{"formula": "La2PbSnO6", "sg": "R3", "xc": "vdW-DF", "remark": "doubtful", "electron effective mass [electron masses]": 1.53}